Computed values

SiGeO4 in No. 1, -0.5% biaxial strain in the (100) plane / r2SCANh / calculated minimum direct band gap 6.187 eV
YBaSe2F in No. 123 / GW (G0W0 from r2SCAN) / calculated minimum direct band gap 3.337 eV